{"compound": "bare W(110)", "system": "reaction [C5H4N]* + Mo(cht)(CO)3 → [C5H4N]Mo(cht)(CO)2* + CO (Mo(cht)(CO)3 = tricarbonyl(cycloheptatriene)molybdenum) at a full inhibitor layer of pyridine (bound by pyridine → C5H4N* + ½ H2; 4.7 per nm²), 1.48 nm² cell, gas at 10 Pa", "method": "transition-state theory on r2SCAN+rVV10", "remark": "not checked against measurements; a higher saddle may lie on the way; a spectator ligand has slipped on or left its metal; an unconfirmed saddle; with estimated vibrations", "log10 of the prefactor of the reaction from the adsorbed state in s⁻¹ (250 °C)": 9.4, "log10 of the rate constant of the reaction from the adsorbed state in s⁻¹ (250 °C)": -13.6}
{"compound": "Ru (0001), bare", "system": "reaction [C2H5O]* + Ru(EtCp)(dmpd) → dmpd* + [C2H5O]Ru(EtCp) (Ru(EtCp)(dmpd) = (2,4-dimethylpentadienyl)(ethylcyclopentadienyl)ruthenium) at a full inhibitor layer of ethanol (bound by EtOH → C2H5O* + ½ H2; 5.7 per nm²), 1.57 nm² supercell", "method": "rev-vdW-DF2//r2SCAN+rVV10", "remark": "not checked against measurements; a higher saddle may lie on the way; an inhibitor lifts off the surface, over an unknown barrier; from a constrained structure, not a true saddle", "transition-state energy (relative to the separated reactants) [eV]": 2.49, "activation barrier (from the adsorbed state) [eV]": 3.01}